Formula & Symmetry & Case & Functional & Result \\
\hline
antiperovskite Co3InN & - & Cd on the In site, 1 in 7 & r2SCAN & lattice constant a 3.822 Å; mean distance from the doped site to its 12 nearest neighbours 2.722 Å; change in volume per atom 0.041 % \\
Cd3HgS3Te & Pmm2 & P substituting for S (site 2 of 3), 1 in 12 & HSE06 & calculated gap between filled and empty levels 0.000 eV \\
ScBi2SbSe6 & Cm, #8 & 2D sheet, 1 layer & LDA & hole mass (harmonic mean over directions) 0.663 m_e \\
YZrZn2 (110) surface & P4/mmm, #123 & 4.8 Å film & r2SCAN+SOC & density of states within about 0.2 eV of the Fermi level 1.194 states/eV per atom \\
Cd2Zn3S3Se2 & Imm2, #44 & neutral interstitial S, 30-atom cell, from the pure elements & MACE-MPA-0 (machine-learned potential) & formation energy 1.38 eV \\
Sn4PtS5Se5 & Cm, #8 & 2D sheet, 2 layers & PET-OMAD-S+D3(BJ) (machine-learned potential) & cleavage energy 0.60 J/m2 \\
Mg2Au9 & C2/m & - & WC & density of states within about 0.4 eV of the Fermi level 0.247 states/eV per atom \\
chalcopyrite silver aluminium diselenide & I-42d, #122 & Pd on the Ag site, 1 in 10 & HSE06 & substitution energy 0.49 eV \\
Hf3N & P6322 & (11-20) surface, 11.0 Å film & PBEsol & work function 3.40 eV \\
Hf2Ta2C3N & Pmmm & neutral Ta vacancy, 32-atom cell, from the pure elements & MACE-MPA-0 (machine-learned potential) & formation energy 3.82 eV \\
TiV3ZnAlC2 & Cm, #8 & - & r2SCAN & mean distance from V to its 3 nearest neighbours 2.010 Å; mean distance from Ti to its 3 nearest neighbours 2.085 Å \\
Sn3Si3CGe5 & Cm, #8 & - & LDA & density of states within about 0.4 eV of the Fermi level 0.058 states/eV per atom \\